DFT results

Q: What does Boltzmann equation in PET-MAD, on a structure that the potential relaxed and DFT didn't give for trigonal KLa2PaO6 (space group No. 164) (temperature: 300)?
A: The relative coherence contribution to the lattice thermal conductivity at room temperature (BTE, machine-learned potential) is 12 %, the fraction of the scattering of heat-carrying phonons arising from four-phonon (4ph) processes at room temperature in a Boltzmann transport calculation with a machine learning interatomic potential (MLIP) is 7 % and the phonon mean-free-path at a normalised accumulated thermal conductivity of 0.5 at room temperature (Peierls–Boltzmann equation, ML interatomic potential) is 9.1 nm.